Computed values

F-43m GaAs host with mercury incorporated at 3.12% of the gallium lattice positions (6.9×10²⁰ cm⁻³), periodic array of neutral dopants, at the undoped r2SCAN lattice, no spin-orbit coupling; DFT-r2SCAN (remark: not checked against measurements); hole Fermi energy (Ev − EF) with the acceptors replaced by host atoms and their holes compensated by jellium 0.224 eV
the gas-phase abstraction Nb((CH3)3CN)(N(CH3)2)3 + OH → Nb(CH3C(CH2)(CH3)N)(N(CH3)2)3 + H2O; ωB97M-V//ωB97X-D3(BJ) (remark: this method missed its lab check on activation energies); enthalpy of activation at 298 K (doublet pathway, from separated reactants) -10.6 kJ mol⁻¹
wz-AlN:Ca,Zr with 16.7% Ca and 16.7% Zr as percentages of all cation sites, (0001) film at -2% biaxial strain, one quasi-random Al32Ca8Zr8N48 cell, uniform polarization reversal through the layered hexagonal structure; DFT-r2SCAN (remark: not checked against measurements); switching barrier Eb 429.5 meV per formula unit; energy of the switched state relative to the initial state, with the dopant sites unchanged -14.7 meV per formula unit; Ps = ΔP/2 along the c axis 122.4 μC/cm²
otherwise clean Si0.75Ge0.25(001)-2×1, band of the Si-H stretch of SiH bonded to three Si (one mode per cell) at the reacting site before the step Cl* + H* → HCl(g) (at the two atoms of one dimer (Si-Cl and Si-H)), 2.4 nm² cell; DFT-PBEsol; average bond length for the stretching mode 1.504 angstrom
a-SiO₂ surface at a coverage of 4.1 OH/nm², band of the rock of CH3 bonded to C (mixed with the rock of CH3 bonded to N; C-C stretch of CH3 bonded to C; the highest in wavenumber of 3 such; 3 modes per cell) at the reacting site before the step O-H* + O-Hf(NEtMe)3* → (O)2Hf(NEtMe)2* + HNEtMe (earlier: Hf(NEtMe)4 binds at O-H and loses NEtMe as HNEtMe), 1.5 nm² cell; r2SCAN+rVV10 (remark: such values missed their lab check in r2SCAN+rVV10; one small patch, and a learned potential made the glass); ω_harm (lowest mode of the band) 1071 1/cm; harmonic vibrational frequency of the band's highest mode 1083 1/cm
rutile SnO2 (P42/mnm), Ta on Sn's site next to a vacancy of Sn, charge -2, spin 1/2, about C1 symmetry, nucleus: Sn with 6 O at 1.97 to 2.10 Å, 5.07 Å from the atom with the most spin; r2SCAN on HSE06 geometries (remark: the isotropic part lacks core polarization); a_iso(¹¹⁹Sn) 28.5 MHz; A_dip(¹¹⁹Sn) (A∥ = A_iso + 2A_dip) -1.24 MHz
fivefold site on the (01-12) surface of GaF₃, ligand transfer F* + HCOOH → HCOO* + HF, which hands HCOO to a top Ga atom (originally bonded to 5 F), 2.01 nm² cell; r2SCAN+rVV10; O-Ga separation at the saddle point (bond formed in the reaction) 1.90 angstrom; H-F separation at the saddle point (bond formed in the reaction) 1.01 angstrom; r(H-O) at the TS, bond broken 1.38 angstrom; r(F-Ga) at the TS, bond broken 2.12 angstrom; lower-bound estimate of the imaginary harmonic frequency at the transition state 167 1/cm
amorphous ternary oxide containing indium and zinc in a mole ratio of 1 to 1, O atom (neighbours Zn at 1.99 Å (which has 4 O), Zn at 2.01 Å (4 O), In at 2.01 Å (3 O); 3.89 Å from the defect) at an O vacancy holding one H (charge 0; as H on metal; the missing O was bonded to 1 In and 2 Zn; nearest metals Zn at 1.6 Å, In at 2.1 Å, Zn at 2.3 Å, In at 2.9 Å and Zn at 3.4 Å); LAK on r2SCAN geometries (remark: a learned potential made the glass; this form is never the stable one in HSE06); s-projected atomic spin population (PAW sphere) 0.003 electrons; np↑ − np↓ within the atomic PAW sphere 0.064 electrons
CH₂OH* → HCHO* + H* step on a θ-CuAl₂(101) slab with mixed Al/Cu termination; RPBE//rev-vdW-DF2; barrier height from the adsorbed reactant to the transition state 0.70 eV
the reaction SiF2N(CH3)2* → SiFN(CH3)2* + F* on Si/Ti-terminated C54-TiSi2(131) (axes a < b < c); harmonic transition-state theory on RPBE//rev-vdW-DF2; log10 kf(200 °C) in s⁻¹ 12.5; log10 kf(300 °C) in s⁻¹ 12.5; log10 kf(400 °C) in s⁻¹ 12.6; log10 of the reverse rate constant in s⁻¹ at 300 °C, per site at unit coverages 7.3
hydroxylated α-Al₂O₃(1-102) (terminal OH: 4.1 per nm², bridging OH: 4.1 per nm²), ordered monolayer of the aminosilane C12H29NSi (O-H* + R-SiMe2(NMe2) → O-SiMe2R* + HNMe2, R = octyl), 2.05 molecules per nm², 1 per cell; BEEF-vdW on rev-vdW-DF2 geometries (remark: not checked against measurements); energy of reaction per attached molecule starting from the unfunctionalised substrate and the gas (negative if downhill) -1.39 eV
nickel silicide NiSi (Pnma), interstitial P (Pᵢ) diffusion, at rest P takes a site of Si and pushes that atom out, in the slowest direction, along [001]; PBEsol + harmonic transition-state theory on rescaled r2SCAN geometries and vibrations (remark: not checked against measurements; the lowest interstitial has a host atom off its site, which may take a high barrier to reach; in the undisturbed crystal it would dissolve less, bind to vacancies much more strongly and perhaps move faster; one saddle of the network is mostly a move of host atoms, with an assumed prefactor; most of the impurity would be trapped at vacancies, so a measured diffusivity would be lower; reaching this path from the most stable site may cost more); base-10 logarithm of the diffusivity D (m²/s) at 100 °C -30.5; base-10 logarithm of the diffusivity D (m²/s) at 400 °C -19.9; base-10 logarithm of the diffusivity D (m²/s) at 800 °C -15.1; activation energy for diffusion from the Arrhenius slope at 400 °C 1.75 eV; log10 of the diffusion pre-exponential factor D0 (m²/s) at 400 °C -6.8
B on C's site with added H near the interface of SiO2 on the polar faces of 4H-SiC, 3.8 Å into the 4H-SiC from interface 1, the Si face, (0001), of 4H-SiC against SiO2; DFT-HSE06 (remark: one site in one model; one charge is only metastable; this method missed its lab check); thermodynamic transition level ε(0/-1) relative to the 4H-SiC valence band maximum 3.42 eV
Pca2_1 HfO₂ (100) slab in vacuum (6 cation layers), polar axis c, 1×2 cell, bare, doped with 1 Be for Hf and 1 O vacancy per 51 Å² cell, dopants in the second cation layer; r2SCAN+rVV10 (remark: not checked against measurements); average effective coordination number of Be 3.9; mean Be–ligand bond length 1.672 angstrom; average net Bader charge per Be atom 1.74 e; d_min(Be–V_O) 2.79 angstrom; mean change in the vectors of bonds distant from the dopant sites 0.16 angstrom
free-standing ZrO₂ slab (parent phase: tetragonal P42/nmc, orientation: (110), cation layers: 6), indexed on a 3.6 × 3.6 × 5.2 Å cell, with 2 HF taken up on each face per 26 Å² cell; HSE06 on r2SCAN+rVV10 geometries (remark: not checked against measurements; the bare film is only metastable; it may have no barrier to the lower form; only metastable); adsorption energy per HF relative to the bare film (negative if favorable) -2.234 eV
aq. H₂SO₅ oxidation of Ge(OH)₃-SiH₃ (Ge-Si bond, SiGe cluster model), 3 further explicit waters, etchant at 1 mol/L, its parts already together, multistep oxidation; PBE0-D3(BJ)/SMD//B3LYP-D4 (remark: this method missed its lab check; the change with temperature is unreliable; ωB97M-V's barriers for Ge and SiGe are far above those from measured etch rates); log10 of the pseudo-first-order Eyring rate constant per bond in s⁻¹ at 80 °C and 1 mol/L preassociated etchant 1.4; log10 of the pseudo-first-order Eyring rate constant per bond in s⁻¹ at 130 °C and 1 mol/L preassociated etchant 1.5
amorphous In-Ga-Zn-O (In:Ga:Zn = 10:1:1), O atom (bonded to 4 In; 3.49 Å from the defect) at interstitial H (charge -1; as H on metal; nearest metals In at 1.8 Å, Ga at 2.3 Å, In at 2.9 Å, In at 2.9 Å and In at 3.7 Å); HSE06 on r2SCAN geometries (remark: such values missed their lab check; a learned potential made the glass; usually not the lowest form at this charge); NQCC C_Q for ¹⁷O 2.88 MHz
AlH2(acac) adsorbed on Al/Cu-terminated η2-CuAl(001) (axes b < c < a), acac: acetylacetonate; detailed balance with unit sticking on rev-vdW-DF2 (remark: this method missed its lab check on binding energies); log10(k_des/s⁻¹) at 200 °C -8.5; log10(k_des/s⁻¹) at 300 °C -3.5; log10(k_des/s⁻¹) at 400 °C -0.1
pristine anatase TiO₂(101), ordered monolayer of the thiol C6H6S (R-SH → RS* + H*, R = phenyl, H* on a surface anion), 5.17 molecules per nm², 2 per cell; r2SCAN+rVV10 on rev-vdW-DF2 geometries (remark: this kind of calculation missed its lab check; such changes were mostly too negative; not every molecule is bonded to the surface; protons moved, so the layer isn't quite the equation's product); coating-induced work function change Δφ from the vacuum level shift under flat-band conditions -1.31 eV
elementary step CO₂* → CO* + O* on the Si-terminated ZrSi₂(021) surface, axes c < a < b; harmonic transition-state theory on rev-vdW-DF2 (remark: this method missed its lab check on barriers); log10 kf(200 °C) in s⁻¹ 9.7; log10 kf(300 °C) in s⁻¹ 10.3; log10 kf(400 °C) in s⁻¹ 10.8; log10 of the reverse rate constant in s⁻¹ at 300 °C, per site at unit coverages -0.6; log10 of the reactive sticking coefficient at 300 °C -0.1
hafnium zirconium oxide HfZrO₄ (Pc), Ga_Hf-Sc_Hf complex, polar orthorhombic phase, Hf and Zr in alternate (001) planes, charge -1, spin 1/2, about C1 symmetry, nucleus: O with 1 Hf at 2.03 Å, 1 Ga at 2.06 Å and 1 Zr at 2.15 Å, 2.52 Å from the atom with the most spin; DFT-HSE06 (remark: this charge is never the stable one); principal component of A(¹⁷O) with the smallest absolute value -2.05 MHz; intermediate-magnitude principal value of the ¹⁷O hyperfine tensor -2.38 MHz; ¹⁷O A-tensor eigenvalue of largest magnitude -48.2 MHz; A_iso^core(¹⁷O) 12.8 MHz
β-Si₃N₄, Mg_Si-P_Si complex, charge 0, spin 1/2, about C1 symmetry, nucleus: N with 3 Si at 1.73 to 1.75 Å, 2.75 Å from the atom with the most spin; r2SCAN on HSE06 geometries (remark: in a test radical the isotropic part was over 25% off the all-electron value); ¹⁴N isotropic hyperfine coupling constant 3.16 MHz; axial part b of the ¹⁴N hyperfine interaction (A∥ = a_iso + 2b) 1.93 MHz
anatase cell of 16 TiO₂ units with indium replacing 1 of the titanium atoms and 1 H in the interstices, lowest arrangement found, stress-free, space group Pm, the ideal anatase cell's axes a ≤ b; PBEsol on r2SCAN+rVV10 geometries (remark: not checked against measurements); mean Z*aa(O) -3.19 e; mean Born charge of oxygen in the b direction -3.03 e; ⟨Z*cc⟩ of O -2.76 e; mean Z*aa(H) 0.61 e; mean Born charge of hydrogen in the b direction 0.59 e; ⟨Z*cc⟩ of H 0.40 e
amorphous In-Ga-Zn-O (In:Ga:Zn = 3:2:1), O atom (of a hydroxyl; neighbours Ga at 2.02 Å (which has 5 O), In at 2.16 Å (5 O), In at 2.27 Å (6 O); H at 0.996 Å; 1.0 Å from the defect) at an O vacancy holding two H (charge +2; as one H on metal and a hydroxyl; the missing O was bonded to 2 In, 1 Ga and 1 Zn; nearest metals Zn at 1.8 Å, Ga at 1.9 Å, In at 2.8 Å, In at 2.8 Å and In at 3.2 Å); HSE06 ΔSCF on r2SCAN geometries (remark: a learned potential made the glass; without the cell's charged background, about 0.2 eV higher per unit of positive charge); O 1s BE shift vs. mean O BE of the defect-free film 1.82 eV